Simulation summary

crystal & space group & system & functional & lattice parameter a [Å] & average bond length at the dopant site (14 nearest neighbors) [Å] & relative change in volume per atom [%] \\
\hline
A15 Mo3Sn & Pm-3n & Sc substituting for Mo, 1 in 24 & DFT (r2SCAN) & 5.106 & 2.985 & 0.719 \\